DFT results

[r2SCAN meta-GGA] InSiMgOx glass (In:Si:Mg = 64:30:6) (remark: a learned potential made the glass): dielectric constant κ (static) = 11.6
[r2SCAN meta-GGA] amorphous Ge22Te44Se28S6 (remark: a learned potential made the glass): dielectric constant κ (static) = 18.3
[HSE06 hybrid DFT] Ge–Se glass (36 at.% Ge and 64 at.% Se) (remark: a learned potential made the glass): calculated electronic gap not counting tail states = 2.19 eV
[r2SCAN meta-GGA] Al-Si-O-N glass (cation ratio Al:Si = 72:28, N/(N+O) = 0.19) (remark: a learned potential made the glass): dielectric constant κ (static) = 7.62